Computed values

1. (112̄0) Chevrel-phase SrMo₆S₈ surface, top layer S, then S: r2SCAN surface energy 0.5 J/m²
2. Ca3Ge4 (space group P63/m), Ge vacancy, site 12i at 0.09 0.35 0.1, in the growth that favours it most: r²SCAN with HSE06 band edges (remark: further charges may be stable) formation energy with Fermi level at valence band top (charge 0) 1.17 eV
3. copper niobium oxide CuNb₁₃O₃₃ (space group C2/m), interstitial Cu, at the chemical potential limit most favorable to the defect: r²SCAN with HSE06 band edges (remark: further charges may be stable; By its imaginary polar vibration the perfect crystal would distort at 0 K, and these numbers are for the undistorted form) formation energy with Fermi level at valence band top (charge +3) -3.15 eV, formation energy with Fermi level at valence band top (charge +2) -2.42 eV, formation energy with Fermi level at valence band top (charge +1) -0.48 eV
4. delafossite LaCuO₂, vacant O site: DD-RSH-CAM (remark: further charges may be stable) transition level above valence band (+2/+1) 1.79 eV, transition level below conduction band (+2/+1) 2.98 eV, transition level above valence band (+1/0) 2.35 eV, transition level below conduction band (+1/0) 2.42 eV